Computed values

[r²SCAN+rVV10] monoclinic BaIn2P2 (#11), T = 600 K: ω at 50% κ_ph accumulation (100 nm grains) = 51 cm⁻¹, ω at 90% κ_ph accumulation (100 nm grains) = 105 cm⁻¹
[r²SCAN+U] triclinic AsCu2FeO6 (#1), T = 600 K: ω at 50% κ_ph accumulation (100 nm grains) = 91 cm⁻¹, ω at 90% κ_ph accumulation (100 nm grains) = 233 cm⁻¹
[r²SCAN+U] MnSn(PO4)2 (P21/m), at 600 K: ω at 50% κ_ph accumulation (100 nm grains) = 63 cm⁻¹, ω at 90% κ_ph accumulation (100 nm grains) = 190 cm⁻¹
[r2SCAN meta-GGA] monoclinic MgO6P2 (#15), T = 300 K: ω at 50% κ_ph accumulation (100 nm grains) = 96 cm⁻¹, ω at 90% κ_ph accumulation (100 nm grains) = 334 cm⁻¹
[r2SCAN meta-GGA] SrLa2Ta2N6 (I4/mmm), at 600 K: ω at 50% κ_ph accumulation (100 nm grains) = 98 cm⁻¹, ω at 90% κ_ph accumulation (100 nm grains) = 479 cm⁻¹
[r²SCAN+U] hexagonal Ba3Fe2O9W (#186), T = 600 K: ω at 50% κ_ph accumulation (100 nm grains) = 55 cm⁻¹, ω at 90% κ_ph accumulation (100 nm grains) = 199 cm⁻¹
[r²SCAN+rVV10] rhombohedral ordered Ba0.8Ca0.2Se (#166), T = 600 K: ω at 50% κ_ph accumulation (100 nm grains) = 57 cm⁻¹, ω at 90% κ_ph accumulation (100 nm grains) = 99 cm⁻¹
[r2SCAN meta-GGA] monoclinic AlBa2H7 (#15), T = 600 K: ω at 50% κ_ph accumulation (100 nm grains) = 44 cm⁻¹, ω at 90% κ_ph accumulation (100 nm grains) = 93 cm⁻¹